Computed values

Crystal  Symmetry  System  Theory  Remark  Result
ThSi  P63/mmc  -  DFT (r2SCAN)  without LO-TO splitting  highest zone-center phonon 250 cm⁻¹
NaCoPbO4  Cmcm  -  DFT (r2SCAN)  -  calculated gap between filled and empty bands at the mesh's k-points, which can be wider than the band gap (0 if under 0.1 eV) 0.40 eV
hexagonal Rb₄PCl  P6̄m2, no. 187  under 0.5 GPa  PW91  -  volume 36 Å³ per atom
monoclinic NbTi₃O₈  C2/m, no. 12  -2.4% (001) biaxial strain  DFT (PBEsol)  -  lattice constant a 9.090 Å; lattice constant b 5.782 Å; lattice constant c 4.795 Å; density 4.803 g/cm³; mean distance to the nearest neighbour 1.950 Å; shortest distance from Nb to its first shell of neighbours 1.978 Å
rhombohedral Li₂VNbO₆  R3̄, no. 148  -  SevenNet-0 (machine-learned potential)  -  volume 10 Å³ per atom
GaInN2  P4/mmm  at 3 GPa  MS2  -  volume 11 Å³ per atom
monoclinic TiNbAl₆  C2/m, no. 12  -  PET-OMat-S (machine-learned potential)  -  lowest optical phonon at the zone centre (negative if imaginary) 160.1 cm⁻¹
rhombohedral Li₂TaNbO₆  R3, no. 146  uniaxial [112̄0] strain of -1.5%  MACE-MPA-0 (machine-learned potential)  -  volume 11 Å³ per atom